We ran r²SCAN on the (111) face of PdAl2 (Fm-3m) and found that its surface energy is 1.25 J/m². We ran r²SCAN on Ti3SnO8 (Cmmm) and found that its shear modulus is 112 GPa and its Young's modulus is 290 GPa. When the (211) surface of Co2B (I4/mcm) is calculated with r²SCAN, the surface energy is 2.61 J/m². When Ba3Si6O9N4 (P3) is calculated with the RPA on formation and cohesion (on r2SCAN's orbitals), the cohesive energy by the RPA is 5.97 eV per atom and the formation energy by the RPA is -2.64 eV per atom. When Sb3AsS6 (Pmc2_1) is calculated with r2SCAN+rVV10, the volume is 24.0 Å³ per atom. When NiV2Te2O10 (P-1) is calculated with r2SCAN+U, the largest atomic moment is 1.69 μB, the magnetisation is 0.00 T and the lead of parallel spins over the best other order is -3 meV per magnetic atom. When Gd2Cu(SO4)2(TeO3)2 (P-1) is calculated with r2SCAN+U, the density is 5.34 g/cm³ and the energy above competing phases is -20 meV/atom. We ran r²SCAN on Pd7Ag3 (C2/m) (no spin) and found that its volume is 15.6 Å³ per atom. We ran r2SCAN+rVV10 on the (001) surface of Pb4Ti2Sb2O13 (Imm2) and found that its surface energy is 1.07 J/m². When MgMn2I6 (P-31m) is calculated with r2SCAN+U+rVV10, the energy of formation is -0.97 eV per atom. We ran r²SCAN on the (021) face of D0a TiCu3 and found that its work function is 4.42 eV. We ran r²SCAN on TbCr4Al8 (I4/mmm) and found that its energy of formation is -0.31 eV per atom. We ran r²SCAN on UPt3 (P63/mmc) and found that its net moment is 0.47 μB per atom. When the (20-3) face of Sb4As2Se3 (C2/m) is calculated with r2SCAN+rVV10, the surface energy is 0.29 J/m². When ScAsTe (Pnma) is calculated with r2SCAN+rVV10, the density is 6.17 g/cm³, the energy above competing phases is 22 meV/atom and the cohesive energy is 4.40 eV/atom. We ran r2SCAN+U+rVV10 on MgFeCrO4 (Imma) and found that its largest atomic moment is 4.00 μB, its magnetisation is 0.32 T and its lead of parallel spins over the best other order is -39 meV per magnetic atom. We ran r2SCAN0 on Na2Te2O7 (Imma) and found that its theoretical band gap is 4.13 eV. When the (20-1) face of NbSbTe (C2/m) is calculated with r2SCAN+rVV10, the work function is 4.82 eV. We ran r²SCAN on TiV3 (P4/nmm) (no spin) and found that its energy of formation is 0.04 eV per atom. We ran r2SCAN+U on CaTi2O4-type ferrosoferric oxide and found that its net moment is 0.00 μB per atom. Experiment gives Fe3O4 (inverse spinel, Fd-3m) a saturation moment per atom of 0.57 μB (0 K, rounded value). We ran r²SCAN on cobalt blue (CoAl2O4) (remark: not an altermagnet) and found that its spin polarisation of a current along its best direction is 0.00 %, its largest altermagnetic splitting is 0.00 eV and its mean altermagnetic splitting is 0.000 eV. We ran r2SCAN+DMFT at 600 K with a fixed double counting on Fe2GaSi (Fm-3m) (double counting: fixed, bands: r2scan, kelvin: 600) and found that its magnetic ions' share of the states at the poorer edge of the gap by DMFT, taken as 0 if there is no gap or a wide band sets it is 0.00 %. When pyrochlore Ca2Ru2O7 is calculated with r²SCAN, the shear modulus is 95 GPa and the Young's modulus is 240 GPa. When the (001) surface of Mn5Co2 (C2/m) is calculated with r²SCAN, the surface energy is 2.24 J/m². We ran r²SCAN on BN (boron nitride) (F-43m) and found that its bulk modulus is 392 GPa. As measured, it has a bulk modulus of 369 GPa (cubic). We ran r²SCAN on the (121) face of Ti4Sn (Imma) and found that its work function is 3.93 eV. We ran r²SCAN on the (0001) surface of NaAlP (P-3m1) and found that its ionization potential is 2.35 eV. When Ti6Fe7Al16 (Fm-3m) is calculated with PBEsol+DMFT at 600 K with a fixed double counting, paramagnetic, the paramagnet's gap by DMFT is 0.0 eV, the mass enhancement by DMFT is 1.57, the electronic heat capacity coefficient γ by DMFT, per formula unit is 129.3 mJ/(mol K²), the largest instantaneous local moment along one axis by DMFT is 1.79 μB and the lasting local moment by DMFT is 0.62 μB. We ran r²SCAN on CaNi4P3 (P4/mmm) and found that its shear modulus is 74 GPa and its Young's modulus is 190 GPa. We ran r2SCANh on LiCaFeF6 (P-31c) (remark: the magnetic order is undecided) and found that its largest atomic moment is 4.10 μB, its magnetisation is 0.00 T and its lead of parallel spins over the best other order is 0.0 meV per magnetic atom. When NaAlSe2 (I4/mcm) is calculated with HSE, the theoretical least direct gap is 3.50 eV. We ran r²SCAN on Zr2Ti2C3 (C2/m) and found that its bulk modulus is 186 GPa.